Computed values

Q: What does ωB97M-V/SMD//B3LYP-D4 with 12 explicit outer waters and a learned potential's vibrations give for the aqueous conversion of [Ge(C2O4)2(H2O)2] (octahedral, singlet, ligand bound by 4 carboxyl O) to [Ge(C2HO4)(C2O4)(OH)(H2O)2] (octahedral, singlet, ligand bound by 3 carboxyl O, protonated at carboxyl O) (balanced by liquid water; ligand, in any protonation state: oxalate) (remark: not checked against measurements; unsure by about 10 kJ/mol)?
A: The standard Gibbs energy difference (products − reactants) at 25 °C is 43.0 kJ mol⁻¹.

Q: What does LC-ωPBE-D3(BJ)/SMD//B3LYP-D4 with no outer waters give for the aqueous conversion of [Co(C3H6NO2)(H2O)4]⁺ (octahedral, quartet, ligand bound by 1 amine N and 1 carboxyl O) to [Co(C3H6NO2)(H2O)3]⁺ (trigonal bipyramidal, quartet, ligand bound by 1 amine N and 1 carboxyl O) (balanced by liquid water; ligand, in any protonation state: L-alaninate) (remark: not checked against measurements)?
A: The standard Gibbs energy difference (products − reactants) at 25 °C is 12.0 kJ mol⁻¹.

Task: estimate the ωB97M-V/SMD//B3LYP-D4 with no outer waters result for the aqueous conversion of [In(C5H10NO2S)(H2O)4]²⁺ (pentagonal bipyramidal, singlet, ligand bound by 1 amine N, 1 carboxyl O and 1 thioether S) to [In(C5H11NO2S)(OH)(H2O)4]²⁺ (octahedral, singlet, ligand bound by 1 carboxyl O, protonated at amine N) (balanced by liquid water; ligand, in any protonation state: L-methioninate) (remark: not checked against measurements).
Answer: standard Gibbs energy difference (products − reactants) at 25 °C 8.3 kJ mol⁻¹

Task: estimate the LC-ωPBE-D3(BJ)/SMD//B3LYP-D4 with no outer waters result for the aqueous conversion of [Mn(OH)4(H2O)2]⁻ (octahedral, quintet) to [Mn(OH)4]⁻ (square planar, quintet) (water gained or lost referenced to the liquid) (remark: not checked against measurements; a structure keeps a stray imaginary mode).
Answer: standard Gibbs energy difference (products − reactants) at 25 °C -13.0 kJ mol⁻¹

Q: What does ωB97M-V/SMD//B3LYP-D4 with no outer waters give for the aqueous conversion of [HfCl2(OH)3(H2O)]⁻ (octahedral, singlet) to [HfCl2(OH)3(H2O)2]⁻ (pentagonal bipyramidal, singlet) (water gained or lost referenced to the liquid) (remark: not checked against measurements)?
A: The standard Gibbs energy difference (products − reactants) at 25 °C is 33.4 kJ mol⁻¹.

Q: What does ωB97M-V/SMD//B3LYP-D4 with no outer waters give for the aqueous conversion of [RuO2F(OH)(H2O)] (trigonal bipyramidal, triplet) to [RuO2F(OH)(H2O)] (trigonal bipyramidal, singlet) (remark: not checked against measurements)?
A: The standard Gibbs energy difference (products − reactants) at 25 °C is 4.4 kJ mol⁻¹.

Task: estimate the PBE0-D3(BJ)/SMD//B3LYP-D4 with no outer waters result for the aqueous conversion of [Pb(OH)2(H2O)2] (distorted seesaw, singlet) to [Pb(OH)2] (bent, singlet) (water gained or lost referenced to the liquid) (remark: not checked against measurements).
Answer: standard Gibbs energy difference (products − reactants) at 25 °C -7.8 kJ mol⁻¹

Task: estimate the r2SCAN-D4/SMD//B3LYP-D4 with no outer waters result for the aqueous conversion of [In(C3H6NO3)(H2O)4]²⁺ (octahedral, singlet, ligand bound by 1 amine N and 1 carboxyl O, protonated at alcohol O) to [In(C3H7NO3)(OH)(H2O)4]²⁺ (octahedral, singlet, ligand bound by 1 carboxyl O, protonated at alcohol O and amine N) (balanced by liquid water; ligand, in any protonation state: L-serinate) (remark: not checked against measurements).
Answer: standard Gibbs energy difference (products − reactants) at 25 °C 3.6 kJ mol⁻¹